PBEsol predicts that rhombohedral Zn₃Mg₂S₂Te₃ in R3m (remark: doubtful) has a relative permittivity εr (electronic contribution, averaged over directions) of 6.957, a directionally averaged lattice thermal conductivity κL at 300 K of 4.318 W/mK, a phonon thermal conductivity κph in the plane normal to c at 300 K of 5.149 W/mK, a c-axis κ_lat at 300 K of 2.656 W/mK, a mean κ_lat of the monoisotopic crystal at T = 300 K of 4.422 W/mK and a polarization-averaged long-wavelength refractive index of 2.638.

HLE16 gives tetragonal CdMgSi₂P₄ in I4̄ a relative permittivity εr (electronic contribution, averaged over directions) of 7.509 and a polarization-averaged long-wavelength refractive index of 2.740.

r²SCAN+D3(BJ) predicts that triclinic AsSe₃S₂F in P1 has a relative permittivity εr (electronic contribution, averaged over directions) of 6.142 and a polarization-averaged long-wavelength refractive index of 2.478.

r²SCAN+D4 gives tetragonal Be₄HgS₅ in I4̄m2 (-3% uniaxial strain along [110], other dimensions held) a relative permittivity εr (electronic contribution, averaged over directions) of 5.715 and a polarization-averaged long-wavelength refractive index of 2.391.

PBEsol gives monoclinic CdSr₂B₂O₆ in C2/m a relative permittivity εr (electronic contribution, averaged over directions) of 3.477 and a polarization-averaged long-wavelength refractive index of 1.865.

PBEsol predicts that Ba2AlGa3O8 in P1 has a relative permittivity εr (electronic contribution, averaged over directions) of 3.387 and a polarization-averaged long-wavelength refractive index of 1.840.

PBEsol predicts that rhombohedral Al₂GaIn₂N₅ in R3m (+1% uniaxial strain along [1-100]) (remark: doubtful) has a relative permittivity εr (electronic contribution, averaged over directions) of 6.494 and a polarization-averaged long-wavelength refractive index of 2.548.

r2SCAN predicts that tetragonal AlInNa₂Se₄ in I4̄ has a relative permittivity εr (electronic contribution, averaged over directions) of 4.598, a polarization-averaged long-wavelength refractive index of 2.144 and a Δn (ne − no) of 0.021.

AM05 predicts that rhombohedral Mg₃CdSe₄ in R3̄m has a relative permittivity εr (electronic contribution, averaged over directions) of 7.671, a polarization-averaged long-wavelength refractive index of 2.770 and a Δn (ne − no) of -0.008.

PBEsol gives tetragonal BaCs₂Cl₂Br₂ in I4/mmm a relative permittivity εr (electronic contribution, averaged over directions) of 2.613, a polarization-averaged long-wavelength refractive index of 1.616 and a Δn (ne − no) of 0.044.

r²SCAN+D3(BJ)-ATM gives tetragonal Al₅P₂As₃ in I4̄m2 a relative permittivity εr (electronic contribution, averaged over directions) of 7.845 and a polarization-averaged long-wavelength refractive index of 2.801.

SOGGA predicts that orthorhombic AuMgRbSe₂ in Cmme (on the lattice of RbMgAuTe2) has a relative permittivity εr (electronic contribution, averaged over directions) of 4.756 and a polarization-averaged long-wavelength refractive index of 2.181.

PBEsol predicts that orthorhombic B₄PAsSb₂ in Amm2 (remark: doubtful) has a relative permittivity εr (electronic contribution, averaged over directions) of 10.96, a directionally averaged lattice thermal conductivity κL at 300 K of 166.3 W/mK, a mean κ_lat of the monoisotopic crystal at T = 300 K of 199.8 W/mK and a polarization-averaged long-wavelength refractive index of 3.310.

SOGGA11 gives zinc-blende MgSe in F-43m a relative permittivity εr (electronic contribution, averaged over directions) of 4.423, a polarization-averaged long-wavelength refractive index of 2.103 and a Δn (ne − no) of 0.000. Experiment gives MgSe (rock salt, Fm-3m) a refractive index of 2.44 (at 589 nm). Experiment gives MgSe (rock-salt, Fm-3m) an electronic permittivity of 5.95.

PBEsol gives monoclinic Bi₂KCsO₄ in C2 a relative permittivity εr (electronic contribution, averaged over directions) of 4.042 and a polarization-averaged long-wavelength refractive index of 2.010.

r²SCAN+D3(BJ) gives Na2MgCl4 in Cmmm a relative permittivity εr (electronic contribution, averaged over directions) of 2.428 and a polarization-averaged long-wavelength refractive index of 1.558. Experimentally, Na2MgCl4 (Pbam) has a refractive index of 1.579 (at 589 nm, least principal value).

r2SCAN gives MgCdZn2TeSe3 in Cm a relative permittivity εr (electronic contribution, averaged over directions) of 6.121 and a polarization-averaged long-wavelength refractive index of 2.474.

r2SCAN predicts that tetragonal AgCs₂Cl₇ in I4/mmm (remark: doubtful) has a relative permittivity εr (electronic contribution, averaged over directions) of 4.791 and a polarization-averaged long-wavelength refractive index of 2.189.

PBEsol predicts that rhombohedral strontium hexafluorogermanate in R3̄ has a relative permittivity εr (electronic contribution, averaged over directions) of 1.966, a polarization-averaged long-wavelength refractive index of 1.402 and a Δn (ne − no) of 0.005.

r²SCAN+D3(BJ) predicts that BNbO4 in F-43m (+1% biaxial strain in the (001) plane) has a relative permittivity εr (electronic contribution, averaged over directions) of 2.698, a polarization-averaged long-wavelength refractive index of 1.643 and a Δn (ne − no) of -0.017.

PBEsol predicts that ullmannite-type IrSbSe in P213 has a relative permittivity εr (electronic contribution, averaged over directions) of 18.28, a polarization-averaged long-wavelength refractive index of 4.275 and a Δn (ne − no) of 0.000.

PBEsol gives rhombohedral CdBe₃SeTe₃ in R3m (remark: doubtful) a relative permittivity εr (electronic contribution, averaged over directions) of 7.787 and a polarization-averaged long-wavelength refractive index of 2.791.

r²SCAN+D3(BJ)-ATM gives monoclinic Ca₄TeSF₄ in C2/m (on the lattice of Ca4SeSF4) a relative permittivity εr (electronic contribution, averaged over directions) of 3.605 and a polarization-averaged long-wavelength refractive index of 1.899.

r2SCAN gives rock salt calcium telluride in Fm3̄m a relative permittivity εr (electronic contribution, averaged over directions) of 5.881, a polarization-averaged long-wavelength refractive index of 2.425 and a Δn (ne − no) of 0.000.